1. Bi2Sn2Mg (R-3m, #166): HSE06 average volume per atom 29.9 Å³ per atom
2. Al3PtCu4 (P2/m): MACE-MPA-0 (machine-learned potential) (remark: doubtful: it relaxed to a cell whose proportions differ from the given one's by over 8%) Voigt–Reuss–Hill shear modulus 47.09 GPa, aggregate Young's modulus Y (VRH) 126.5 GPa, Voigt-Reuss-Hill Poisson ratio ν_VRH 0.344, vL (polycrystal) 4.913 km/s, speed of sound (shear waves, polycrystal) 2.399 km/s, θD from the mean sound velocity 337.4 K
3. SnCu2Te3 (Cm, #8), ordered variant in Cm: PET-OMat-S (machine-learned potential) bulk modulus B 45 GPa
4. ordered Cd0.6Hg0.4Se0.8Te0.2 (R3m, #160): PBEsol bulk modulus B 49 GPa